At the GGA-PBEsol level, NaAg2GaCl6 (R3) (remark: doubtful) shows a directionally averaged hole effective mass (harmonic mean) of 2.929 m0.
At the rMGGAC level, Al3NP2 (P6_3mc) shows a directionally averaged hole effective mass (harmonic mean) of 0.490 m0.
According to BEEF-vdW, PbHg2ZnSe4 (Pm) (remark: doubtful: the gap is so narrow that the bands may be inverted) has a directionally averaged hole effective mass (harmonic mean) of 0.814 m0.
At the WC level, LiZrRhGe (F-43m) shows a directionally averaged hole effective mass (harmonic mean) of 0.926 m0.
At the GGA-PBEsol level, HgZn7Se8 (P3m1) shows a directionally averaged hole effective mass (harmonic mean) of 0.239 m0, a Hill shear modulus of 26.00 GPa, a modulus of elasticity (Hill average) of 68.51 GPa, an elastic constant C11 of 97.91 GPa and an elastic constant C12 of 47.51 GPa.
At the AM05 level, Li2ZnSnS3Se (P1) shows a directionally averaged hole effective mass (harmonic mean) of 0.556 m0.
At the BEEF-vdW level, Ge2Y2S5 (P-3m1) shows a directionally averaged hole effective mass (harmonic mean) of 1.150 m0, a Hill shear modulus of 15.66 GPa, a modulus of elasticity (Hill average) of 40.41 GPa, an elastic constant C11 of 93.31 GPa and an elastic constant C12 of 23.84 GPa.
According to GGA-PBEsol, Sr2C3 (Pnnm) (remark: doubtful) has a directionally averaged hole effective mass (harmonic mean) of 1.508 m0.
According to GGA-PBEsol, Au4Se4Br3F (P1) has a directionally averaged hole effective mass (harmonic mean) of 2.280 m0, a Hill shear modulus of 6.88 GPa, a modulus of elasticity (Hill average) of 17.85 GPa, a Poisson's ratio νH in the Hill approximation of 0.297 and a polycrystalline longitudinal sound velocity of 1.863 km s⁻¹.
According to GGA-PBEsol, Mg3BiI3 (Pm) has a directionally averaged hole effective mass (harmonic mean) of 0.289 m0.
According to GGA-PBEsol, ordered BeCdSe0.5Te1.5 (Fmm2) has a directionally averaged hole effective mass (harmonic mean) of 0.242 m0, a Hill shear modulus of 23.26 GPa, a modulus of elasticity (Hill average) of 60.79 GPa, a Poisson's ratio νH in the Hill approximation of 0.307 and a polycrystalline longitudinal sound velocity of 3.862 km s⁻¹.
At the mTASK level, LaZrSbO6 (P312) shows a directionally averaged hole effective mass (harmonic mean) of 1.781 m0.
At the r2SCAN meta-GGA level, ordered CuIn0.5Ga0.5O2 (C2/m) (remark: doubtful) shows a directionally averaged hole effective mass (harmonic mean) of 2.935 m0.
According to r2SCAN meta-GGA, CsKCdO2 (C2/m) (remark: doubtful) has a directionally averaged hole effective mass (harmonic mean) of 2.110 m0.
At the HSE06 hybrid DFT level, CdAsP (C2) (remark: doubtful) shows a directionally averaged hole effective mass (harmonic mean) of 0.662 m0.
According to GLLB-SC, Hf2N2Te (Immm) has a directionally averaged hole effective mass (harmonic mean) of 0.681 m0.
At the GGA-PBEsol level, Cs3FCl2 (P-3m1) (remark: doubtful) shows a directionally averaged hole effective mass (harmonic mean) of 2.491 m0.
At the GGA-PBEsol level, Ba2SrS3 (P-3m1) shows a directionally averaged hole effective mass (harmonic mean) of 0.538 m0.
At the TASK level, ordered Cs0.5K0.5AsO2 (C2) (remark: doubtful) shows a directionally averaged hole effective mass (harmonic mean) of 3.086 m0.
According to rVV10, H2GaCl5 (P1) (remark: doubtful) has a directionally averaged hole effective mass (harmonic mean) of 1.924 m0.
At the r2SCAN meta-GGA level, ScBi2S4Br (C2/m) shows a directionally averaged hole effective mass (harmonic mean) of 0.654 m0.
At the GGA-PBEsol level, RbScO2 (I-42d) shows a directionally averaged hole effective mass (harmonic mean) of 1.912 m0, a Hill shear modulus of 18.17 GPa, a modulus of elasticity (Hill average) of 48.53 GPa, an elastic constant C11 of 99.42 GPa and an elastic constant C12 of 33.36 GPa.
At the r2SCAN meta-GGA level, ordered CsRb0.5K0.5S (P-4m2) (remark: doubtful) shows a directionally averaged hole effective mass (harmonic mean) of 2.398 m0.
At the r2SCAN meta-GGA level, Ba5Bi2OTe (P4/mmm) shows a directionally averaged hole effective mass (harmonic mean) of 0.232 m0.